Calculated properties

At the MACE-MPA-0 (machine-learned potential) level, Nd2HgGeO6 in P4/mmm (remark: without LO-TO splitting) shows a highest Γ-point phonon frequency of 793 cm⁻¹.
At the HSE06@PBE level, Zn₅Mg₃S₇Se in P3m1 shows a calculated direct gap Eg,dir of 2.840 eV.
At the GFN1-xTB (tight binding) level, Ti₃ZrO₈ in Cm shows a volume of 11 Å³/atom.
At the r²SCAN level, Co4MgGe in P-6m2 (at 15 GPa) shows a mean density of states in a window of roughly ±0.2 eV centred on EF of 1.084 states/eV per atom, a spin polarisation of the electronic states near the Fermi level of -64.01 % and a maximum local spin moment of 1.774 μB.